Computed values

Task: estimate the r²SCAN result for the yttrium palladium platinum silicide Y<sub>2</sub>Pd<sub>2</sub>Pt<sub>4</sub>Si (I4/mmm, no. 139).
Answer: electric field gradient V<sub>zz</sub> at Pt -8.52 ×10²¹ V/m² and asymmetry parameter η of the Pt EFG tensor 0.93

Task: estimate the r2SCAN+rVV10 result for C<sub>4</sub>Cl<sub>2</sub>O<sub>4</sub>Os (C2/c, no. 15).
Answer: electric field gradient V<sub>zz</sub> at Os -15.9 ×10²¹ V/m², asymmetry parameter η of the Os EFG tensor 0.20, magnitude of C<sub>Q</sub>(Os) 330 MHz and highest NQR transition frequency for Os 166 MHz